formula & space group & case & functional & average surface stress (f$_{xx}$ + f$_{yy}$)/2 (positive in tension) [N/m] \\
\hline
discandium carbide (Sc$_2$C) & #164 & (0001)-oriented surface, Sc-terminated, with C beneath & r2SCAN meta-GGA & -0.7 \\